Calculated properties

| Compound | Case | Theory | Remark | Zn 1s binding energy shift without final-state effects, relative to the Zn average in the defect-free film [eV] | Initial-state zinc 1s core-electron binding energy minus that of the same atom without the defect [eV] |
|---|---|---|---|---|---|
| amorphous InGaZnO$_4$ with a low mass density of 5.24 g cm⁻³ | Zn atom (bonded to 3 O and 1 H; to 4 O without the defect; 1.82 Å from the defect) at an O vacancy holding one H (charge -1; as H on metal; the missing O was bonded to 2 In, 1 Ga and 1 Zn; nearest metals Zn at 1.8 Å, Ga at 1.9 Å, In at 2.0 Å, In at 2.6 Å and In at 3.8 Å) | r²SCAN | not checked against measurements; a learned potential made the glass; it may ionize in a larger cell; metals trap two of the electrons, and in HSE06 such forms are almost never as stable as charge +1; without the cell's charged background, about 0.2 eV higher per unit of positive charge; with the core hole its sign may differ | 0.83 | 0.19 |